First-principles data

LAK on r²SCAN geometries run on amorphous InGaZnO4 cooled from the melt at 270 K/ps, O atom (bonded to 1 In, 2 Ga and 1 Zn; 3.40 Å from the defect) at interstitial H (charge -1; as H on metal; nearest metals Ga at 1.7 Å, Zn at 1.8 Å, Zn at 2.6 Å, In at 3.0 Å and Ga at 3.1 Å) (remark: such values missed their lab check; a learned potential made the glass; usually not the lowest form at this charge) finished: C_Q (e²qQ/h) of ¹⁷O = 0.88 MHz